DFT results

| Formula | Space group | Functional | Theoretical density [g cm⁻³] | Cohesive energy [eV/atom] |
|---|---|---|---|---|
| Sn2Cl3F5 | C2/c, no. 15 | DFT (r2SCAN) | 2.93 | 3.54 |